Q: What does r2SCAN+SOC give for W on the Nb site in C40 niobium digermanide (substitution level 1/9)?
A: The substitution energy is 1.6 eV.